formula	case	method	binding energy of the Rh 3d5/2 photoemission line (zero at the Fermi level, calibrated using one measured line) [eV]	Rh 3d5/2 relative binding energy (substrate line set to zero) [eV]
clean Rh(111)	surface Rh atom (bonded to 9 Rh, and to N of the adsorbate; 0.1 Å above the adsorbate-free surface's top heavy atom; one of 2 alike) beside intact adsorbed NH2, surface coverage 1.01 nm⁻²	PBEsol ΔSCF on r2SCAN+rVV10 geometries	307.12	-0.10